Crystal; Symmetry; Case; Theory; Remark; Isotropic ²⁹Si hyperfine coupling a [MHz]; Axial ²⁹Si hyperfine coupling b (A∥ = a + 2b) [MHz]
diamond cubic elemental silicon; -; (Al(Si) + Pt(Si)) complex, charge 0, spin 1/2, about C1 symmetry, nucleus: Si with 3 Si at 2.34 to 2.36 Å and 1 Al at 2.43 Å, 6.07 Å from the atom with the most spin; PBEsol on HSE06 geometries; the isotropic part lacks core polarization; -25.6; -5.98
alpha-quartz silicon(IV) oxide; -; (N(O) + P(Si)) complex, charge -1, spin 1/2, about C1 symmetry, nucleus: Si with 4 O at 1.61 to 1.62 Å, 3.03 Å from the atom with the most spin; PBEsol on HSE06 geometries; "this charge is never the stable one; the isotropic part lacks core polarization"; -35.3; -1.21
4H-carborundum; -; (B(C) + Hᵢ) complex, 4H polytype, charge -1, spin 1/2, on the quasi-cubic site of C, about Cs symmetry, nucleus: Si with 1 H at 1.68 Å, 3 C at 1.87 to 1.90 Å and 1 B at 1.98 Å, 1.68 Å from the atom with the most spin; DD-PBE0 on HSE06 geometries; "this charge is never the stable one; the isotropic part lacks core polarization"; -39.3; -4.39
beta-trisilicon tetranitride; P6₃/m; C(Si), charge -3, spin 1/2, about C1 symmetry, nucleus: Si with 4 N at 1.72 to 1.74 Å, 2.51 Å from the atom with the most spin; PBEsol on HSE06 geometries; "this charge is never the stable one; the isotropic part lacks core polarization"; -9.44; -0.94
sinoite (disilicon dinitride oxide); -; (C(N) + V(O)) complex, charge +2, spin 1/2, about C1 symmetry, nucleus: Si with 1 O at 1.62 Å, 2 N at 1.72 Å and 1 C at 1.81 Å, 1.81 Å from the atom with the most spin; DD-PBE0 on HSE06 geometries; the isotropic part lacks core polarization; 36.9; -1.04